First-principles data

Ge(111) capped by a monolayer of H, one on each topmost Ge, etch step (*Ge)2GeI2 + I2(g) → (*Ge)GeI3 + *GeI (I2 breaking the Ge-Ge back bond; once the site has reacted with 1 HI), simulation cell with a 1.25 nm² cross-section parallel to the surface / r2SCAN+rVV10 (remark: not checked against measurements) / pre-reaction adsorption energy, negative for a bound state: -0.63 eV
amorphous SiO2 with 4.1 OH per nm², reaction O-SiMe2Cl* + H2O → O-SiMe2(OH)* + HCl (co-reactant's ligand exchange; following O-H* + SiMe2Cl2 → O-SiMe2Cl* + HCl; the grafted Si is bonded to one O of the surface), 1.45 nm² cell / rev-vdW-DF2//r2SCAN+rVV10 (remark: not checked against measurements; one patch of a glass that a learned potential made) / adsorption energy prior to reaction (negative values indicate binding): -0.48 eV / net energy change from isolated reactants to isolated products: -0.08 eV / final-state energy with the by-product desorbed, referenced to the isolated reactants (best site found): -0.17 eV / reaction energy ΔE_r before product desorption, referenced to the separated reactants: -0.42 eV / E_des of the gas-phase product: 0.34 eV